DFT results

Compound & Symmetry & System & Functional & Remark & Result \\
\hline
hydrogen bromide & I4mm & - & GW (G0W0 from PBE) & - & calculated E_g 7.07 eV \\
Cu2HgGeTe4 & Aem2 & - & PET-MAD-S 1.6 (machine-learned potential) & - & average volume per atom 29.1 Å3/atom \\
MgMo₅S₈ & F-43m & in the unit cell of MgMo₅Se₈ & MACE-MPA-0 (machine-learned potential) & - & K_0 32 GPa \\
C2CuN2Se2 & C2/m & - & HSE06+D3(BJ) & doubtful & calculated E_g 0.26 eV \\
AgAlTiSe4 & I-4 & - & hybrid DFT (HSE06) & - & ΔH_f -0.87 eV per atom \\
Ti₂PtNiCu₂Al₂ & P-4m2 & - & DFT (r2SCAN) & - & C33 206.9 GPa; C44 106.3 GPa; Hill-averaged Poisson ratio 0.346; longitudinal wave velocity of the polycrystalline aggregate 5.564 km/s; isotropic aggregate V_S 2.702 km/s; θ_D from elastic constants 378.7 K \\
CrMo₂Mn₆Si₃ & C2/m & - & hybrid DFT (HSE06) & - & ΔH_f 0.63 eV per atom \\
vanadium disilicide & I4/mmm & - & WC & - & density of states within about 0.2 eV of the Fermi energy 0.401 states/eV per atom; mean magnitude of the group velocity on the Fermi surface 5.061 10⁵ m/s \\
MnFePt₄Ga₂ & P4/mmm & - & DFT (PBEsol) & - & density of states within about 0.2 eV of the Fermi energy 0.645 states/eV per atom; spin polarization around the Fermi energy -66.17 %; maximum spin magnetic moment on a single atom 3.596 Bohr magnetons; magnetocrystalline anisotropy energy (MAE, easy axis positive) -0.896 meV/atom; MAE per unit volume (positive for easy-axis anisotropy) -10.19 MJ/m³; orbital contribution to the magnetic moment of the most magnetic element 0.051 Bohr magnetons \\
Zr4C2AsO & R-3m & - & SevenNet-l3i5 (machine-learned potential) & - & minimum optical phonon frequency ω_min at the Γ point (imaginary modes negative) 61.83 1/cm \\
Hf₂FeIn & P4/mmm & - & SCAN & doubtful: it includes the strain energy of another functional's geometry & ΔH_f -0.24 eV per atom \\
Ta5Ti3 & Im-3m & - & PET-OMat-S (machine-learned potential) & - & ΔH_f 0.09 eV per atom \\
Co₃Pt₂Ni₃ & R3m & - & EAM (force field) & - & C44 54.20 GPa; Hill-averaged Poisson ratio 0.356; longitudinal wave velocity of the polycrystalline aggregate 4.495 km/s; isotropic aggregate V_S 2.127 km/s; θ_D from elastic constants 311.8 K \\
In₄AlAs₂Sb₃ & Imm2 & - & DFT (r2SCAN) & - & K_0 51 GPa \\
CdPb₄S₅ & I4/mmm & uniaxial strain ∥ [100]: +2% & DFT (LDA) & - & calculated smallest valence-to-conduction band gap at the same k-point 0.751 eV \\
C₁₀H₄Br₄N₂ & Cc & pressure: 6 GPa & r2SCAN+D3(BJ)-ATM & - & electron effective mass m* 2.08 m0 \\